Computed values

## gas-phase reaction YCp2(OSiMe3) → YCp2 + OSiMe3
a collision-limit estimate on ωB97M-V//PBE0-D3(BJ) results
remark: not checked against measurements
log10 k∞ (s⁻¹), upper bound, 200 °C: -42.8
log10 k∞ (s⁻¹), upper bound, 300 °C: -31.9
log10 k∞ (s⁻¹), upper bound, 400 °C: -24.2

## the reaction BHCl* → BH* + Cl* on Cu(111)
r2SCAN+rVV10//rev-vdW-DF2 results
remark: not checked against measurements
reaction energy with each species adsorbed separately: -0.12 eV

## α-AlF3(01-12) plus one AlF3 unit, reaction Al(hfac)3* → Al(hfac)3(g) at the added Al atom (originally bonded to 5 F), surface area of 1.92 nm² per cell
HSE06-D3(BJ)//r2SCAN+rVV10 results
remark: not checked against measurements; a state may be metastable
etch product desorption energy: 2.64 eV

## zincite (zinc(II) oxide), Cu dopant on a Zn site adjacent to a N dopant on an O site, charge 0, spin 1, about C1 symmetry, nucleus: N with 1 Cu at 1.82 Å and 3 Zn at 1.96 to 2.06 Å, part of the defect, 1.82 Å from the atom with the most spin
HSE06 results
spin-up minus spin-down p occupation in the atom's PAW sphere: 0.533 electrons